Compound  System  Functional  Remark  Result
interstitial H near the interface of amorphous HfO2 on amorphous InGa3Zn2O8  6.0 Å into the amorphous HfO2 from interface 2, bonded to 1 O at charge +1, bonded to 2 Hf at charge -1  r2SCAN  one site in one model; one charge is only metastable; not converged with the cell's size; the same calculation in HSE06 missed its lab check  E(+1/0) − E$_{V}$, with E$_{V}$ of amorphous InGa$_{3}$Zn$_{2}$O$_{8}$ 4.50 eV; E(+1/-1) − E$_{V}$, with E$_{V}$ of amorphous InGa$_{3}$Zn$_{2}$O$_{8}$ 2.71 eV
oxygen vacancy near the a-Al$_{2}$O$_{3}$/a-InGa$_{3}$Zn$_{2}$O$_{8}$ interface  distance to interface 1 = 1.2 Å, in a-Al$_{2}$O$_{3}$, nearest neighbors 2 × Al, 1 × Ga  HISS  one site in one model; a nearby site is lower; a lower state of another sort isn't counted; includes a wider rearrangement of the stack; not converged with the cell's size; a lower structure may be missing; the same calculation in HSE06 missed its lab check  E(+2/0) − E$_{V}$, with E$_{V}$ of amorphous InGa$_{3}$Zn$_{2}$O$_{8}$ 3.73 eV